Computed values

## pristine Cu(111) against a methylated amorphous SiO2 model of SiOCH bearing 2.8 Si-CH3 and 1.4 OH groups per nm², initial uptake of bis(ethylcyclopentadienyl)ruthenium after the inhibitor pyridine (100 Pa; a full layer wherever it stays), partial pressure of the precursor: 10 Pa
transition-state theory on rev-vdW-DF2//r2SCAN+rVV10 (no better than guessing on published processes) results
remark: this method missed its lab check on sticking probabilities; first steps on ideal surfaces, not a film's selectivity; one patch of a glass that a learned potential made; the limits are for a further step that takes 1 s or no time; the slab may have a lower form; this approach missed its lab check on selectivity; uptake on Cu(111) is rough; uptake on SiOCH may be too high
lower bound on the uptake rate on Cu(111) relative to that on SiOCH at 150 °C, as log10: 12.1
lower bound on the uptake rate on Cu(111) relative to that on SiOCH at 250 °C, as log10: 11.2
lower bound on the uptake rate on Cu(111) relative to that on SiOCH at 350 °C, as log10: 8.9
upper limit of the log10 uptake-rate ratio Cu(111)/SiOCH at 150 °C: 17.2
upper limit of the log10 uptake-rate ratio Cu(111)/SiOCH at 250 °C: 13.0
upper limit of the log10 uptake-rate ratio Cu(111)/SiOCH at 350 °C: 10.4